r2SCAN predicts that monoclinic WNbCe<sub>2</sub>N<sub>6</sub> (P2<sub>1</sub>/c, No. 14) has an ε<sub>2</sub> at 0.5 eV excluding the intraband (Drude) term of 23, an ε<sub>2</sub> at 0.75 eV excluding the intraband (Drude) term of 14, an ε<sub>2</sub> at 1 eV excluding the intraband (Drude) term of 8.8, an ε<sub>2</sub> at 1.25 eV excluding the intraband (Drude) term of 11, an ε<sub>2</sub> at 1.5 eV excluding the intraband (Drude) term of 8.6 and an ε<sub>2</sub> at 2 eV excluding the intraband (Drude) term of 15.
r2SCAN predicts that Cu3Ag (Pmma) has an ε<sub>2</sub> at 0.5 eV excluding the intraband (Drude) term of 23, an ε<sub>2</sub> at 0.75 eV excluding the intraband (Drude) term of 5.6, an ε<sub>2</sub> at 1 eV excluding the intraband (Drude) term of 2.2, an ε<sub>2</sub> at 1.25 eV excluding the intraband (Drude) term of 1.0, an ε<sub>2</sub> at 1.5 eV excluding the intraband (Drude) term of 0.58 and an ε<sub>2</sub> at 2 eV excluding the intraband (Drude) term of 5.7.